Crystal; Symmetry; Case; Functional; Result
cinnabar-type HgSe; -; Bi-for-Se substitution, 1 out of 12; r2SCAN+D3(BJ); "lattice constant a 4.339 Å; lattice constant c 9.875 Å; mean distance from the doped site to its 2 nearest neighbours 2.754 Å; change in volume per atom 2.221 %"
SiTe2; C2/c, monoclinic; Ga-for-Si substitution, 1 out of 12; r2SCAN+D3(BJ); "lattice constant a 11.39 Å; lattice constant b 6.820 Å; lattice constant c 6.457 Å; mean distance from the doped site to its 4 nearest neighbours 2.623 Å; change in volume per atom -0.932 %"
InRh4Se8; F-43m, cubic; I-for-Se substitution (3-fold site), 12.5% I doping; r2SCAN meta-GGA; "lattice constant a 10.68 Å; mean distance from the doped site to its 3 nearest neighbours 2.655 Å; change in volume per atom 2.069 %"
Cd6MgSe8Zn; P-42m, tetragonal; Sb-for-Se substitution (next to 3 Cd and 1 Mg), 1 out of 16; r2SCAN meta-GGA; "lattice constant a 6.027 Å; lattice constant c 12.35 Å; mean distance from the doped site to its 4 nearest neighbours 2.770 Å; change in volume per atom 1.261 %"
Al2Cu5Ni; P4/mmm, tetragonal; -; r2SCAN meta-GGA; "lattice constant a 3.565 Å; lattice constant c 7.457 Å"
Ga2Se3; I4_1md, tetragonal; Sb-for-Se substitution (3-fold site), 1 out of 24; r2SCAN meta-GGA; "lattice constant a 7.123 Å; lattice constant c 11.26 Å; mean distance from the doped site to its 3 nearest neighbours 2.627 Å; change in volume per atom 1.372 %"
C4MoTaZr2; R3m, rhombohedral; -; r2SCAN meta-GGA; "lattice constant a 3.228 Å; lattice constant c 31.39 Å; density 8.926 g/cm³; mean distance to the nearest neighbour 2.259 Å; shortest distance between two atoms 2.218 Å"
MoP; P3m1; Zr substituting for Mo, 1 in 18; r2SCAN meta-GGA; "lattice constant a 3.251 Å; lattice constant c 3.196 Å; mean distance from the doped site to its 6 nearest neighbours 2.536 Å; change in volume per atom 1.443 %"
AgAu7In6Sn2; Pmm2, orthorhombic; -; r2SCAN meta-GGA; "lattice constant a 3.765 Å; lattice constant b 8.585 Å; lattice constant c 10.55 Å"
As2Sc3Te; C2/m, monoclinic; -; r2SCAN meta-GGA; "lattice constant a 6.878 Å; lattice constant b 11.94 Å; lattice constant c 3.943 Å; density 5.159 g/cm³; mean distance to the nearest neighbour 2.718 Å; mean distance from Te to its 6 nearest neighbours 2.917 Å"
AlAs2B5P4; P3m1, trigonal; -; r2SCAN meta-GGA; "lattice constant a 3.342 Å; lattice constant c 16.93 Å"
ZrTaIr2; P4/mmm; Au substituting for Ir, 1 in 16; r2SCAN meta-GGA; "lattice constant a 2.984 Å; lattice constant c 7.577 Å; mean distance from the doped site to its 12 nearest neighbours 2.916 Å; change in volume per atom 0.357 %"
AgHfZn; P4/nmm, tetragonal; -; r2SCAN meta-GGA; "lattice constant a 3.145 Å; lattice constant c 10.75 Å; density 10.98 g/cm³; mean distance to the nearest neighbour 2.762 Å; shortest distance between two atoms 2.681 Å"
MgLa2GeO6; R-3; As substituting for O, 1 in 18; r2SCAN meta-GGA; "lattice constant a 5.579 Å; lattice constant c 14.28 Å; mean distance from the doped site to its 2 nearest neighbours 2.508 Å; change in volume per atom 8.544 %"
Ge2SiSn; R3m, rhombohedral; Ga-for-Sn substitution (site 2 of 2), 1 out of 8; DFT (PBEsol); "lattice constant a 4.085 Å; lattice constant c 40.58 Å; mean distance from the doped site to its 4 nearest neighbours 2.480 Å; change in volume per atom -1.651 %"
In7NP6; Cm, monoclinic; As-for-P substitution (site 3 of 3), 1 out of 12; r2SCAN meta-GGA; "lattice constant a 7.063 Å; lattice constant b 28.79 Å; lattice constant c 4.091 Å; mean distance from the doped site to its 4 nearest neighbours 2.619 Å; change in volume per atom 0.717 %"